Q: What does rev-vdW-DF2 give for an adlayer of N(CH3)2 on Al/Sc-terminated Al3Sc(111) (1.16 nm² cell) (remark: the surface itself rearranges)?
A: The work function (6.0 per nm²) is 3.31 eV and the mean Bader charge per adsorbate (6.0 per nm²) is -0.74 e.

Task: estimate the HSE06 on r2SCAN geometries result for an O atom (bonded to 2 In, 1 Ga and 1 Zn; 2.77 Å from the defect) at an O vacancy holding one H (charge +1; as H on metal; the missing O was bonded to 2 In and 2 Zn; nearest metals In at 2.0 Å, Zn at 2.2 Å, In at 2.3 Å, Zn at 2.6 Å and In at 3.4 Å) in amorphous mixed oxide of indium, gallium and zinc in the atomic proportions 4:2:3 (remark: such values missed their lab check; a learned potential made the glass).
Answer: quadrupole coupling C_Q of ¹⁷O 3.74 MHz